At the r2SCAN level, GaO (gallium monoxide) (Immm) (at 2 GPa) shows a lattice constant a of 3.270 Å, a lattice constant b of 3.950 Å, a lattice constant c of 8.188 Å, a density of 5.382 g/cm³, a mean distance to the nearest neighbour of 1.947 Å and a shortest distance from O to its first shell of neighbours of 1.947 Å.

At the r2SCAN level, Sn5Ge2Si3 (R3m) (at 1 GPa) shows a lowest optical phonon at the zone centre (negative if imaginary) of 30.44 cm⁻¹.

At the PBEsol+D3 level, Ca3Al2Te6 (R3) (-3% biaxial strain in the (0001) plane, other dimensions held) shows an energy relative to the unstrained cell of 13.49 meV/atom and a mean in-plane stress, positive in tension of -2.054 GPa.

At the r2SCAN level, half-Heusler ScRhTe shows a lowest optical phonon at the zone centre (negative if imaginary) of 168.5 cm⁻¹.

According to SevenNet-l3i5 (machine-learned potential), NaLa2RuO6 (C2/m) (remark: not the ground state; without LO-TO splitting) has a highest zone-center phonon of 640 cm-1.

At the r2SCAN level, Nb3Fe3Ni3In2Ga (Imm2) shows a magnetic moment of 0.50 μB/atom.

According to HSE06, Ti6Cd2Cu (Fmmm) has a density of states within about 0.4 eV of the Fermi level of 0.434 states/eV per atom and a highest zone-centre vibration of the computed cell of 310.9 cm⁻¹.

According to HSE06+D3, Mg2Al2Te4Se (P-3m1) (remark: without LO-TO splitting) has a highest zone-center phonon of 420 cm-1.

At the r2SCAN level, Sc3Ni2Zn (P4/mmm) (-1.2% (100) biaxial strain) shows a volume of 16.3 Å³/atom.

According to r2SCAN, LiNbO3-type zinc metatitanate (R3c) (uniaxial strain ε = -1.5% along [0001]) has a lowest optical phonon at the zone centre (negative if imaginary) of 127.5 cm⁻¹, a mean electronic relative permittivity of 5.574, a long-wavelength refractive index (mean over directions) of 2.361 and a birefringence (extraordinary less ordinary index) of -0.154.

According to r2SCAN, LaBrClI (Pm) (under +3.38% shear between [100] and [010]) has a lowest optical phonon at the zone centre (negative if imaginary) of 60.05 cm⁻¹.

According to r2SCAN, bcc tantalum (uniaxial strain ε = -1% along [001]) has a density of 16.68 g/cm³, a mean distance to the nearest neighbour of 2.860 Å, a shortest distance from Ta to its first shell of neighbours of 2.860 Å, a longest distance from Ta to its first shell of neighbours of 2.860 Å and a mean transverse strain of 0.403 %. Experimentally, unstrained Ta (Im-3m) has a density of 16.6 g/cm³ (bulk).

At the MACE-MPA-0 (machine-learned potential) level, K3Ta2BiO9 (P-3m1) shows a bulk modulus of 141 GPa.

According to LDA, PtSSe (P-3m1) (remark: doubtful: it relaxed to a cell whose proportions differ from the given one's by over 8%) has a density of states within about 0.2 eV of the Fermi level of 0.219 states/eV per atom.

According to MS2, RuPtGaGe (F-43m) has a volume of 14.2 Å³/atom.

At the r2SCAN level, SrCa4O5 (C2/m) (-0.8% biaxial strain in the (001) plane) shows a volume of 14.3 Å³/atom.